DFT results

K2Sc6Te9 (space group P-62m) by GGA-PBEsol => electrical resistivity of a square nanowire 8 nm wide at room temperature 67.6 μΩ-cm